{"formula": "NaCl-type strontium monoxide", "case": "neutral strontium vacancy defect, 32-atom cell", "xc": "PBEsol", "net spin moment of the cell [μB]": 2, "largest spin moment on one atom [μB]": 0.234}
{"formula": "Mg3BN3", "sg": "P63/mmc", "case": "Si substituting for B, 1 in 8", "xc": "PBE", "net spin moment of the cell [μB]": 1, "largest spin moment on one atom [μB]": 0.113}
{"formula": "HfS2Se2Sn", "sg": "P3m1", "case": "neutral tin-on-sulfur antisite (next to 3 Sn), 24-atom cell", "xc": "PBE", "remark": "doubtful", "net spin moment of the cell [μB]": 0.438, "largest spin moment on one atom [μB]": 0.117}
{"formula": "3R-MoTe2", "sg": "R3m", "case": "Fe substituting for Mo, 25% Fe", "xc": "optB88-vdW", "net spin moment of the cell [μB]": 2, "largest spin moment on one atom [μB]": 2.026}
{"formula": "MgCd5S3Se3", "sg": "P3m1", "case": "neutral Cd vacancy (site 5 of 5), 36-atom cell", "xc": "r²SCAN", "remark": "doubtful: the moment doesn't fit the electron count, so bands are partly filled on this k-mesh", "net spin moment of the cell [μB]": 1.523, "largest spin moment on one atom [μB]": 0.234}
{"formula": "Cd2SSe", "sg": "P-4m2", "case": "Mn substituting for Cd, 25% Mn", "xc": "PBEsol", "net spin moment of the cell [μB]": 5, "largest spin moment on one atom [μB]": 3.989}
{"formula": "ordered Hf0.5Zr0.5O2", "sg": "C2/m", "case": "neutral hafnium vacancy defect, 36-atom cell", "xc": "LDA", "net spin moment of the cell [μB]": 4, "largest spin moment on one atom [μB]": 0.462}
{"formula": "As4GeSiZn2", "sg": "I-4", "case": "iron dopant on a germanium site, 1 in 4", "xc": "PBE", "net spin moment of the cell [μB]": 3.999, "largest spin moment on one atom [μB]": 2.960}
{"formula": "InGaAs2", "sg": "P3m1", "case": "neutral In-on-As antisite (next to 3 Ga and 1 In), 36-atom cell", "xc": "HSE06", "remark": "doubtful", "net spin moment of the cell [μB]": 0.000}
{"formula": "O6Si2Sn", "sg": "C2", "case": "gallium dopant on a tin site, 1 in 4", "xc": "PBEsol+D3(BJ)", "net spin moment of the cell [μB]": 1, "largest spin moment on one atom [μB]": 0.147}
{"formula": "β-trisilicon tetranitride", "sg": "P6_3/m", "case": "boron dopant on a silicon site, 1 in 12", "xc": "PBEsol", "remark": "doubtful: the moment doesn't fit the electron count, so bands are partly filled on this k-mesh", "net spin moment of the cell [μB]": 0.778, "largest spin moment on one atom [μB]": 0.083}
{"formula": "As2Mn2Sr", "sg": "P-3m1", "case": "neutral arsenic vacancy defect, under -1.6% of biaxial strain in the (0001) plane (on the ordered crystal's own axes), 30-atom cell", "xc": "rSCAN", "net spin moment of the cell [μB]": 0.352, "largest spin moment on one atom [μB]": 4.131}
{"formula": "M'-yttrium orthotantalate", "case": "nitrogen dopant on an oxygen site (3-fold site), 3.12% N", "xc": "LDA", "net spin moment of the cell [μB]": 1, "largest spin moment on one atom [μB]": 0.640}
{"formula": "In5AlN6", "sg": "P3m1", "case": "neutral In vacancy (site 2 of 5), 36-atom cell", "xc": "LDA", "net spin moment of the cell [μB]": 3, "largest spin moment on one atom [μB]": 0.734}
{"formula": "stishovite (silicon(IV) oxide)", "sg": "P4_2/mnm", "case": "nitrogen dopant on an oxygen site, 25% N", "xc": "r²SCAN", "net spin moment of the cell [μB]": 1, "largest spin moment on one atom [μB]": 0.612}
{"formula": "ordered Ge0.5Si2.5N4", "sg": "I-4", "case": "antimony dopant on a silicon site (site 2 of 2), 1 in 10", "xc": "r2SCAN+D3(BJ)", "net spin moment of the cell [μB]": 1, "largest spin moment on one atom [μB]": 0.156}
{"formula": "Ga4SSe2Te", "sg": "P3m1", "case": "germanium dopant on a gallium site (site 3 of 4), 1 in 16", "xc": "LDA", "remark": "doubtful", "net spin moment of the cell [μB]": 0.136, "largest spin moment on one atom [μB]": 0.023}
{"formula": "beta-Ga2O3", "sg": "C2/m", "case": "Sn substituting for Ga (4-fold site), 12.5% Sn", "xc": "r²SCAN", "remark": "doubtful", "net spin moment of the cell [μB]": 0.375, "largest spin moment on one atom [μB]": 0.101}
{"formula": "Cu3In2O6Sc", "sg": "C2/m", "case": "neutral copper vacancy defect (site 1 of 2), 36-atom cell", "xc": "r²SCAN", "remark": "doubtful", "net spin moment of the cell [μB]": 0.033, "largest spin moment on one atom [μB]": 0.103}
{"formula": "MnBi2Te4", "sg": "R-3m", "case": "Cl substituting for Te (next to 3 Mn), 1 in 16", "xc": "LDA", "remark": "doubtful: the moment doesn't fit the electron count, so bands are partly filled on this k-mesh", "net spin moment of the cell [μB]": 19.51, "largest spin moment on one atom [μB]": 4.108}
{"formula": "buetschliite (C2CaK2O6)", "case": "aluminum dopant on a carbon site, 12.5% Al", "xc": "LDA", "remark": "doubtful: the moment doesn't fit the electron count, so bands are partly filled on this k-mesh", "net spin moment of the cell [μB]": 0.749, "largest spin moment on one atom [μB]": 0.135}
{"formula": "ordered AlP0.4As0.6", "sg": "Cm", "case": "neutral phosphorus vacancy defect (site 1 of 2), 30-atom cell", "xc": "PBE", "remark": "doubtful", "net spin moment of the cell [μB]": 0.333, "largest spin moment on one atom [μB]": 0.028}
{"formula": "GaSc3O6", "sg": "R-3", "case": "Pb substituting for Sc (site 1 of 2), 1 in 12", "xc": "PBEsol", "net spin moment of the cell [μB]": 1, "largest spin moment on one atom [μB]": 0.493}
{"formula": "rock-salt sodium fluoride", "case": "mercury dopant on a sodium site, 1 in 16", "xc": "PBEsol", "net spin moment of the cell [μB]": 1, "largest spin moment on one atom [μB]": 0.392}
{"formula": "TlBS3", "sg": "P21/c", "case": "Si substituting for Tl, 12.5% Si", "xc": "WC", "net spin moment of the cell [μB]": 1, "largest spin moment on one atom [μB]": 0.159}
{"formula": "ordered Mg0.5Zn0.5O", "sg": "P3m1", "case": "neutral magnesium vacancy defect (site 1 of 3), 48-atom cell", "xc": "PBEsol", "remark": "doubtful: the moment doesn't fit the electron count, so bands are partly filled on this k-mesh", "net spin moment of the cell [μB]": 1.706, "largest spin moment on one atom [μB]": 0.219}
{"formula": "rubidium bromide", "sg": "P4/mmm", "case": "selenium dopant on a bromine site, under +1% of biaxial strain in the (001) plane, 6.25% Se", "xc": "WC", "net spin moment of the cell [μB]": 1, "largest spin moment on one atom [μB]": 0.792}
{"formula": "Ba3H6N2Se12Sr", "sg": "P-6", "case": "phosphorus dopant on a selenium site (2-fold site), 1 in 12", "xc": "r²SCAN", "net spin moment of the cell [μB]": 1}
{"formula": "Li2NbO6Ta", "sg": "R3", "case": "tungsten dopant on a niobium site, 1 in 4", "xc": "HSE06", "remark": "doubtful", "net spin moment of the cell [μB]": 0.500, "largest spin moment on one atom [μB]": 0.141}
{"formula": "SrGaSnH", "sg": "P3m1", "case": "Bi substituting for Sn, 1 in 9", "xc": "HSE06", "remark": "doubtful", "net spin moment of the cell [μB]": 1}
{"formula": "Mg2S3Se3SnZn3", "sg": "P31m", "case": "antimony dopant on a selenium site, 1 in 9", "xc": "r²SCAN", "remark": "doubtful", "net spin moment of the cell [μB]": 1}
{"formula": "cubic antiperovskite ClNa3O", "case": "phosphorus dopant on an oxygen site, 25% P", "xc": "PBE", "net spin moment of the cell [μB]": 1, "largest spin moment on one atom [μB]": 0.291}